First-principles data

compound & system & method & remark & Bader charge of O with the core hole (hole charge included) [e] & number of electrons gained by the adsorbate on core-hole formation from Bader analysis, which overestimates the charge transfer \\
\hline
Ge(100)-(2×1), with one Cl on each dimer atom & O atom (in O4Ru; bonded to Ru, and to Ge of the surface; one of 2 alike) of reacted RuO4 (inserted into a surface bond), coverage 0.78 per nm² & r2SCAN on r2SCAN+rVV10 geometries & other products may be lower; less sure, as electrons probably drifted into a level that the hole pulls down & -0.69 & 0.53 \\